DFT results

| compound | symmetry | functional | shear modulus [GPa] | Young's modulus [GPa] | lab value |
|---|---|---|---|---|---|
| SrMg₃GeN₄ | Cm | DFT-r2SCAN | 70 | 175 | - |
| Zn2HfO4 | C2/m | r2SCAN+rVV10 | 50 | 126 | - |
| ScTi2Co3 | P4/mmm | DFT-PBEsol | 52 | 139 | - |
| rock-salt YP | Fm-3m | r2SCAN+rVV10 | 65 | 159 | - |
| K₂CuP | Cmcm | r2SCAN+rVV10 | 13 | 34 | - |
| half-Heusler ScPdSb | - | DFT-r2SCAN | 51 | 131 | - |
| cesium hypophosphite | Pnma | DFT-r2SCAN | 3 | 9 | - |
| Ni6GaSn | P4/mmm | DFT-r2SCAN | 89 | 231 | - |
| ordered Zr₀.₂₅Ti₀.₇₅N | R3̄m | DFT-r2SCAN | 183 | 451 | - |
| Bi2Te3-type diindium tritelluride | R3̄m | r2SCAN+rVV10 | 17 | 43 | - |
| cubic K₂Sn₂O₃ | - | DFT-r2SCAN | 19 | 46 | - |
| Ti₄AgC₃ | P6₃/mmc | DFT-r2SCAN | 88 | 224 | - |
| FeB-type YCu | Pnma | DFT-r2SCAN | 25 | 68 | - |
| Mn3Si2Se6 | P-31c | DFT-r2SCAN | 28 | 70 | - |
| MgCd₂Se₃ | Imm2 | DFT-r2SCAN | 16 | 43 | - |
| CaLa₂Te₄ | I4̄2d | r2SCAN+rVV10 | 26 | 66 | - |
| RbGaSn | P63/mmc | r2SCAN+rVV10 | 20 | 48 | - |
| Rb2TeSe4 | C2/m | r2SCAN+rVV10 | 12 | 30 | - |
| Ag₃NbTe₄ | P4̄3m | r2SCAN+rVV10 | 11 | 29 | - |
| BiFeO₄ | I4₁md | r2SCAN+U | 75 | 197 | - |
| Nb2VSnH | Ama2 | DFT-r2SCAN | 82 | 210 | - |
| gold | Fm3̄m | DFT-r2SCAN | 18.5 | 53.4 | shear modulus 27 GPa (approximate value), Young's modulus 77 GPa (298 K, commercial purity) |
| Pd₅InAs | P4/mmm | DFT-r2SCAN | 59 | 157 | - |
| Pd₂MnIn | Fm3̄m | DFT-r2SCAN | 33 | 92 | - |